According to AFQMC on cohesion (with the RPA's size correction), alpha-germanium monotelluride has an AFQMC cohesive energy of 3.185 eV/atom and a ratio of the correlation contribution to the total cohesive energy of 65 %. In experiments on it, the cohesive energy is 589 kJ/mol, or 3.05 eV per atom (heats of formation).
At the AFQMC on cohesion (with the RPA's size correction) level, orthorhombic Na₂CsF₃ (space group Immm) shows an AFQMC cohesive energy of 3.82 eV/atom and a ratio of the correlation contribution to the total cohesive energy of 29 %.
According to AFQMC on cohesion (with the RPA's size correction), monoclinic Ca₄AsCl₅ (space group C2/m) has an AFQMC cohesive energy of 4.10 eV/atom and a ratio of the correlation contribution to the total cohesive energy of 24 %.
According to AFQMC on cohesion (with the RPA's size correction), LiPN2 (space group I-42d) has an AFQMC cohesive energy of 4.64 eV/atom and a ratio of the correlation contribution to the total cohesive energy of 45 %.
According to AFQMC on cohesion (with the RPA's size correction), tetragonal mercury(II) molybdate (space group I4₁/a) has an AFQMC cohesive energy of 4.48 eV/atom and a ratio of the correlation contribution to the total cohesive energy of 63.9 %.
According to AFQMC on cohesion (with the RPA's size correction), Ca5P8 (space group C2/m) has an AFQMC cohesive energy of 3.91 eV/atom and a ratio of the correlation contribution to the total cohesive energy of 45 %.
At the AFQMC on cohesion (with the RPA's size correction) level, trigonal Sr₂BaBr₆ (space group P3̄1m) shows an AFQMC cohesive energy of 3.962 eV/atom and a ratio of the correlation contribution to the total cohesive energy of 21 %.
At the AFQMC on cohesion (with the RPA's size correction) level, tetragonal germanium(IV) sulfide (space group I4̄2d) shows an AFQMC cohesive energy of 3.784 eV/atom and a ratio of the correlation contribution to the total cohesive energy of 48 %. Measurements on GeS2 (phase not stated) find a cohesive energy of 3.63 eV per atom (heats of formation).
At the AFQMC on cohesion (with the RPA's size correction) level, tetragonal AlCd₂CuTe₄ (space group I4̄2m) shows an AFQMC cohesive energy of 2.87 eV/atom and a ratio of the correlation contribution to the total cohesive energy of 46 %.
According to AFQMC on cohesion (with the RPA's size correction), CaB2C6 (space group Fmm2) has an AFQMC cohesive energy of 6.728 eV/atom.
According to AFQMC on cohesion (with the RPA's size correction), MgSnO3 (space group Pm-3m) has an AFQMC cohesive energy of 4.35 eV/atom and a ratio of the correlation contribution to the total cohesive energy of 45.6 %.